bare amorphous HfO2, MoCl5 adsorbed, 1.19 nm² cell / optB88-vdW//r²SCAN+rVV10 (remark: not checked against measurements; one patch of a glass that a learned potential made) / molecular adsorption energy (negative if bound): -3.04 eV
a-TiO₂ (4.1 OH/nm²), pyridine adsorbed, 1.46 nm² supercell / r²SCAN+rVV10 (remark: not checked against measurements; one patch of a glass that a learned potential made) / molecular adsorption energy (negative if bound): -1.39 eV